Simulation summary

Q: What does r2SCAN+D3(BJ) give for trigonal HfZrS2Se2 (P3m1, No. 156)?
A: The unit-cell parameter a is 3.708 angstrom and the unit-cell edge length c is 24.13 angstrom.

Task: estimate the MACE-MPA-0 (machine-learned potential) result for tetragonal YMnAu4 (P4/mmm, No. 123).
Answer: shear modulus (VRH average) 33.19 GPa, Hill Young's modulus E_H 89.97 GPa, c11 121.2 GPa, c12 89.65 GPa, c13 85.80 GPa and c33 184.0 GPa

Q: What does LDA give for the (100) surface of CaAl2Te4 (I422) (16.0 Å film) (remark: doubtful: it includes the strain energy of another functional's geometry)?
A: The surface energy γ is 0.3 J m⁻².

Task: estimate the SOGGA result for the (100) surface of monoclinic Ba3Pt7Ga2 (C2/m, No. 12) (d_slab = 4.6 Å).
Answer: DOS within ~0.2 eV of E_F 0.379 states/eV per atom